Simulation summary

## Hf3Ti3Te4Se2 (R32), 2 + 2 superlattice
mBEEF results
theoretical E_g: 0.00 eV

## MoVHf8 (P2/m), superlattice period 1 + 1
DFT (PBEsol) results
theoretical E_g: 0.00 eV

## Cu3Ni3Sn2 (P-6m2), 1 + 1 superlattice
DFT-LDA results
theoretical E_g: 0.00 eV

## alpha-Ta2C
HSEsol results
theoretical E_g: 0.00 eV
experiment: band gap 0 eV (a metal, no gap)

## Mg2CoCd3 (R-3m)
DFT (r2SCAN) results
theoretical E_g: 0.00 eV

## Ga3CdCa (I-4m2)
hybrid DFT (HSE06) results
theoretical E_g: 0.00 eV

## cubic CaGeO3 perovskite (Pm-3m)
AM05 results
theoretical E_g: 0.88 eV

## Y3MgC (Pm-3m)
r2SCAN+D3(BJ)-ATM results
theoretical E_g: 0.00 eV

## ZnNi2Fe2Ta (Imm2), superlattice period 1 + 1
HISS results
theoretical E_g: 0.00 eV

## BiGaBa (P3m1)
hybrid DFT (HSE06) results
theoretical E_g: 0.44 eV

## BaPdRuGe2 (I-4m2)
DFT-LDA results
theoretical E_g: 0.00 eV

## BiScBa2N6 (P4/mmm), superlattice period 1 + 1
MN15-L results
theoretical E_g: 0.00 eV